Computed values

Q: What does harmonic phonons (r2SCAN+U, with PBEsol+U's Born charges) give for Fe$_{5}$(PO$_{4}$)$_{4}$ (P$\bar{1}$)?
A: The softest zone-centre optic mode frequency (r²SCAN+U, negative when imaginary) is 76 1/cm, the ω$_{max}$(Γ) (r2SCAN+U, no LO-TO splitting) is 1175 1/cm, the lowest vibrational frequency among modes that double the unit cell (r2SCAN with Hubbard U, negative for an unstable mode) is 54 1/cm, the lowest phonon frequency ω$_{min}$ in r2SCAN+U (negative if imaginary, otherwise set to 0) is 0 1/cm, the phonon ω$_{max}$ (r2SCAN+U) is 1226 1/cm and the average vibrational frequency from r2SCAN with a Hubbard U correction is 470 1/cm.

Task: estimate the harmonic phonons (r2SCAN+U, with PBEsol+U's Born charges) result for SrV$_{2}$O$_{5}$ (Pmmn).
Answer: softest zone-centre optic mode frequency (r²SCAN+U, negative when imaginary) 82 1/cm, average vibrational frequency from r2SCAN with a Hubbard U correction 382 1/cm, zero-point energy (r2SCAN+U) 71.1 meV per atom, phonon ω$_{max}$ (r2SCAN+U) 1006 1/cm, one-dimensional root-mean-square displacement of oxygen at 0 K from r2SCAN+U 0.0583 angstrom and r2SCAN+U mean force constant of O 231 N/m

Q: What does harmonic phonons (r2SCAN+U, with PBEsol+U's Born charges) give for V$_{5}$O$_{6}$(BO$_{3}$) (Cmc2$_{1}$)?
A: The softest zone-centre optic mode frequency (r²SCAN+U, negative when imaginary) is 68 1/cm, the average vibrational frequency from r2SCAN with a Hubbard U correction is 433 1/cm, the zero-point energy (r2SCAN+U) is 80.6 meV per atom, the phonon ω$_{max}$ (r2SCAN+U) is 1373 1/cm, the one-dimensional root-mean-square displacement of oxygen at 0 K from r2SCAN+U is 0.0581 angstrom and the r2SCAN+U mean force constant of O is 259 N/m.

Task: estimate the harmonic phonons (r2SCAN+U, with PBEsol+U's Born charges) result for SrMgCrF$_{7}$ (P2$_{1}$/c).
Answer: softest zone-centre optic mode frequency (r²SCAN+U, negative when imaginary) 48 1/cm, ω$_{max}$(Γ) (r2SCAN+U, no LO-TO splitting) 622 1/cm, lowest vibrational frequency among modes that double the unit cell (r2SCAN with Hubbard U, negative for an unstable mode) 36 1/cm, lowest phonon frequency ω$_{min}$ in r2SCAN+U (negative if imaginary, otherwise set to 0) 0 1/cm, phonon ω$_{max}$ (r2SCAN+U) 635 1/cm and average vibrational frequency from r2SCAN with a Hubbard U correction 299 1/cm

Q: What does r2SCAN+U, harmonic give for Na$_{2}$CuGaO$_{4}$ (P2/m) (element: Ga)?
A: The softest zone-centre optic mode frequency (r²SCAN+U, negative when imaginary) is 112 1/cm, the ω$_{max}$(Γ) (r2SCAN+U, no LO-TO splitting) is 631 1/cm, the lowest vibrational frequency among modes that double the unit cell (r2SCAN with Hubbard U, negative for an unstable mode) is 77 1/cm, the lowest phonon frequency ω$_{min}$ in r2SCAN+U (negative if imaginary, otherwise set to 0) is 0 1/cm, the phonon ω$_{max}$ (r2SCAN+U) is 648 1/cm and the average vibrational frequency from r2SCAN with a Hubbard U correction is 329 1/cm.

Task: estimate the harmonic phonons (r2SCAN+U, with PBEsol+U's Born charges) result for Ti2VO4 (C2/m).
Answer: softest zone-centre optic mode frequency (r²SCAN+U, negative when imaginary) 191 1/cm, ω$_{max}$(Γ) (r2SCAN+U, no LO-TO splitting) 650 1/cm, lowest vibrational frequency among modes that double the unit cell (r2SCAN with Hubbard U, negative for an unstable mode) 94 1/cm, lowest phonon frequency ω$_{min}$ in r2SCAN+U (negative if imaginary, otherwise set to 0) 0 1/cm, phonon ω$_{max}$ (r2SCAN+U) 756 1/cm and average vibrational frequency from r2SCAN with a Hubbard U correction 367 1/cm

Task: estimate the r2SCAN+U, harmonic result for Sr$_{2}$BiVO$_{6}$ (Cmc2$_{1}$).
Answer: softest zone-centre optic mode frequency (r²SCAN+U, negative when imaginary) 66 1/cm, ω$_{max}$(Γ) (r2SCAN+U, no LO-TO splitting) 849 1/cm, lowest vibrational frequency among modes that double the unit cell (r2SCAN with Hubbard U, negative for an unstable mode) 30 1/cm, lowest phonon frequency ω$_{min}$ in r2SCAN+U (negative if imaginary, otherwise set to 0) 0 1/cm, phonon ω$_{max}$ (r2SCAN+U) 874 1/cm and average vibrational frequency from r2SCAN with a Hubbard U correction 318 1/cm

Task: estimate the harmonic phonons (r2SCAN+U, with PBEsol+U's Born charges) result for Na3MoO4 (Pmn21).
Answer: softest zone-centre optic mode frequency (r²SCAN+U, negative when imaginary) 90 1/cm, ω$_{max}$(Γ) (r2SCAN+U, no LO-TO splitting) 810 1/cm, lowest vibrational frequency among modes that double the unit cell (r2SCAN with Hubbard U, negative for an unstable mode) 53 1/cm, lowest phonon frequency ω$_{min}$ in r2SCAN+U (negative if imaginary, otherwise set to 0) 0 1/cm, phonon ω$_{max}$ (r2SCAN+U) 815 1/cm and average vibrational frequency from r2SCAN with a Hubbard U correction 305 1/cm

Task: estimate the r2SCAN+U, harmonic result for La2ZnNiO6 (R-3).
Answer: softest zone-centre optic mode frequency (r²SCAN+U, negative when imaginary) 67 1/cm, ω$_{max}$(Γ) (r2SCAN+U, no LO-TO splitting) 659 1/cm, lowest vibrational frequency among modes that double the unit cell (r2SCAN with Hubbard U, negative for an unstable mode) 69 1/cm, lowest phonon frequency ω$_{min}$ in r2SCAN+U (negative if imaginary, otherwise set to 0) 0 1/cm, phonon ω$_{max}$ (r2SCAN+U) 676 1/cm and average vibrational frequency from r2SCAN with a Hubbard U correction 317 1/cm

Q: What does harmonic phonons (r2SCAN+U, with PBEsol+U's Born charges) give for MgVO$_{3}$ (Cmcm)?
A: The softest zone-centre optic mode frequency (r²SCAN+U, negative when imaginary) is 93 1/cm, the ω$_{max}$(Γ) (r2SCAN+U, no LO-TO splitting) is 993 1/cm, the lowest vibrational frequency among modes that double the unit cell (r2SCAN with Hubbard U, negative for an unstable mode) is 57 1/cm, the lowest phonon frequency ω$_{min}$ in r2SCAN+U (negative if imaginary, otherwise set to 0) is 0 1/cm, the phonon ω$_{max}$ (r2SCAN+U) is 1071 1/cm and the average vibrational frequency from r2SCAN with a Hubbard U correction is 415 1/cm.

Q: What does harmonic phonons (r2SCAN+U, with PBEsol+U's Born charges) give for spessartine garnet Mn$_{3}$Al$_{2}$Si$_{3}$O$_{12}$?
A: The softest zone-centre optic mode frequency (r²SCAN+U, negative when imaginary) is 103 1/cm, the average vibrational frequency from r2SCAN with a Hubbard U correction is 463 1/cm, the zero-point energy (r2SCAN+U) is 86.1 meV per atom, the phonon ω$_{max}$ (r2SCAN+U) is 1030 1/cm, the one-dimensional root-mean-square displacement of oxygen at 0 K from r2SCAN+U is 0.0519 angstrom and the r2SCAN+U mean force constant of O is 304 N/m.

Task: estimate the harmonic phonons (r2SCAN+U, with PBEsol+U's Born charges) result for BaAg$_{2}$MnV$_{2}$O$_{8}$ (P$\bar{3}$).
Answer: softest zone-centre optic mode frequency (r²SCAN+U, negative when imaginary) 33 1/cm, ω$_{max}$(Γ) (r2SCAN+U, no LO-TO splitting) 879 1/cm, lowest vibrational frequency among modes that double the unit cell (r2SCAN with Hubbard U, negative for an unstable mode) -24 1/cm, lowest phonon frequency ω$_{min}$ in r2SCAN+U (negative if imaginary, otherwise set to 0) -24 1/cm and phonon ω$_{max}$ (r2SCAN+U) 930 1/cm

Q: What does harmonic phonons (r2SCAN+U, with PBEsol+U's Born charges) give for Cu$_{5}$O$_{2}$(AsO$_{4}$)$_{2}$ (P$\bar{1}$)?
A: The softest zone-centre optic mode frequency (r²SCAN+U, negative when imaginary) is 77 1/cm, the ω$_{max}$(Γ) (r2SCAN+U, no LO-TO splitting) is 836 1/cm, the lowest vibrational frequency among modes that double the unit cell (r2SCAN with Hubbard U, negative for an unstable mode) is 47 1/cm, the lowest phonon frequency ω$_{min}$ in r2SCAN+U (negative if imaginary, otherwise set to 0) is 0 1/cm, the phonon ω$_{max}$ (r2SCAN+U) is 881 1/cm and the average vibrational frequency from r2SCAN with a Hubbard U correction is 369 1/cm.

Q: What does harmonic phonons (r2SCAN+U, with PBEsol+U's Born charges) give for Cu2NiTeO6 (I212121)?
A: The softest zone-centre optic mode frequency (r²SCAN+U, negative when imaginary) is 53 1/cm, the ω$_{max}$(Γ) (r2SCAN+U, no LO-TO splitting) is 740 1/cm, the lowest vibrational frequency among modes that double the unit cell (r2SCAN with Hubbard U, negative for an unstable mode) is -10 1/cm and the phonon ω$_{max}$ (r2SCAN+U) is 749 1/cm.

Task: estimate the harmonic phonons (r2SCAN+U, with PBEsol+U's Born charges) result for Ca$_{6}$MnSc(BO$_{3}$)$_{6}$ (P$\bar{1}$).
Answer: softest zone-centre optic mode frequency (r²SCAN+U, negative when imaginary) 64 1/cm, ω$_{max}$(Γ) (r2SCAN+U, no LO-TO splitting) 1353 1/cm, lowest vibrational frequency among modes that double the unit cell (r2SCAN with Hubbard U, negative for an unstable mode) 55 1/cm, lowest phonon frequency ω$_{min}$ in r2SCAN+U (negative if imaginary, otherwise set to 0) 0 1/cm, phonon ω$_{max}$ (r2SCAN+U) 1389 1/cm and average vibrational frequency from r2SCAN with a Hubbard U correction 490 1/cm

Q: What does r2SCAN+U+rVV10, harmonic give for Cr2Ta2O11 (R-3m)?
A: The softest zone-centre optic mode frequency (r²SCAN+U, negative when imaginary) is -29 1/cm, the ω$_{max}$(Γ) (r2SCAN+U, no LO-TO splitting) is 1091 1/cm, the lowest vibrational frequency among modes that double the unit cell (r2SCAN with Hubbard U, negative for an unstable mode) is -55 1/cm, the lowest phonon frequency ω$_{min}$ in r2SCAN+U (negative if imaginary, otherwise set to 0) is -55 1/cm and the phonon ω$_{max}$ (r2SCAN+U) is 1102 1/cm.